Calculated properties

N-terminated B1 TiN(111) in contact with fcc aluminum (111), stacking listed from the bottom, up to 3% strain, close-packed rows aligned by DFT-PBEsol (remark: the same calculation in r2SCAN missed its lab check; an idealized interface) -> work of adhesion of Al on TiN 5.14 J/m2
junction with 4 atomic layers of bcc Mo(110) sandwiched between two bcc W(110) electrodes, stacking listed from the bottom, up to 0.4% strain, close-packed rows aligned by RPBE (remark: the same calculation in r2SCAN missed its lab check; an idealized interface) -> thermodynamic work of adhesion, Mo/upper W interface 5.74 J/m2
7 atomic layers of Ti-terminated rocksalt TiN(111) between CsCl-type RuAl(110) leads, written from the bottom layer up, lattice-matched with 6:10:6 surface cells, strains up to 1.6%, close-packed rows misoriented by 19° at the lower interface and 19° at the upper by DFT (r2SCAN) (remark: this method missed its lab check; an idealized interface) -> work of adhesion between the TiN and the upper RuAl 4.71 J/m2
bcc Mo(110) / Y-terminated CrB-type YSi(010) junction, listed bottom to top, common cell with 14:6 surface unit cells, peak strain 1.2%, successive crystals' close-packed directions rotated 6° by DFT (r2SCAN) (remark: this method missed its lab check; an idealized interface) -> W_a for YSi over Mo 2.16 J/m2